First-principles data

| Formula | Space group | System | experimental value | Theory | Result |
|---|---|---|---|---|---|
| orthorhombic V$_2$CrBC$_2$ | #63 | - | - | r²SCAN | bulk modulus B 314 GPa |
| Bi4Al3I13 | Cm | - | - | HSE06 | calculated direct gap E$_g$^dir 1.84 eV |
| johachidolite CaAlB$_3$O$_7$ | - | - | density = 3.44 g/cm³ (johachidolite, calculated from X-ray cell) | r²SCAN | density 3.45 g/cm³; E$_{compound}$ − E$_{competing}$ phases -5 meV per atom; atomisation energy per atom 6.63 eV atom⁻¹ |
| triclinic Y$_2$Th$_5$O$_{13}$ | #1 | - | - | r²SCAN | formation energy from the elements -4.04 eV atom⁻¹ |
| tetragonal ReAlSi | #107 | no spin | - | r²SCAN | calculated direct gap E$_g$^dir 1.08 eV |
| triclinic Na$_2$Fe$_3$O$_5$ | #1 | - | - | r2SCAN+U | cell volume per atom 10.4 Å^3/atom |
| hexagonal ScAuSi | #189 | - | - | r²SCAN | bulk modulus B 126 GPa |
| monoclinic Eu$_3$(OH)F$_5$ | #8 | - | - | r²SCAN | formation energy from the elements -3.51 eV atom⁻¹ |
| Ni3Sn-type ZrNi$_3$ | - | - | - | r²SCAN | shear modulus G 78 GPa; Young's modulus E 205 GPa |
| trigonal BaMgBeP$_2$ | #156 | - | - | r²SCAN | cell volume per atom 22.4 Å^3/atom |
| CsCd4As3 | R-3m | - | - | r²SCAN | shear modulus G 21 GPa; Young's modulus E 52 GPa |
| cubic VRe$_2$Al | #225 | - | - | r²SCAN | formation energy from the elements -0.29 eV atom⁻¹ |
| orthorhombic AgInSeS | #24 | - | - | HSE06 | calculated direct gap E$_g$^dir 1.22 eV |
| Mn3O2F2 | C2 | - | - | r2SCAN+U | density 4.37 g/cm³ |
| orthorhombic Sc$_3$Co$_2$Si$_3$ | #63 | - | - | r²SCAN | density 4.49 g/cm³; E$_{compound}$ − E$_{competing}$ phases 4 meV per atom; atomisation energy per atom 5.25 eV atom⁻¹; density of states at the Fermi level 0.40 per eV per atom |
| cubic Ba$_2$NiTcO$_6$ | #225 | - | - | HSE06 | formation energy from the elements -2.09 eV atom⁻¹ |